{"formula": "Mn2HgCd", "sg": "Fm-3m", "xc": "r²SCAN", "largest local moment [μB]": 4.20, "magnetic polarization J [T]": 0.00, "magnitude of the spin polarisation of the Fermi-level density of states [%]": 0.00, "FM stabilisation energy against the most favourable competing order [meV per magnetic atom]": -25}